Computed values

hexagonal lanthanum oxide, Zn substituting for La (Zn_La)
functional: DD-RSH-CAM
shortest Zn–O bond length, q = +1: 1.96 Å
Zn displacement from the ideal lattice site, charge state +1: 0.53 Å
shortest Zn–O bond length, q = -1: 1.99 Å
Zn displacement from the ideal lattice site, charge state -1: 0.72 Å
shortest Zn–O bond length, q = -3: 2.62 Å
Zn displacement from the ideal lattice site, charge state -3: 0.35 Å